Simulation summary

NaSbSCl2 (Cmcm) by r²SCAN => formation energy -1.14 eV/atom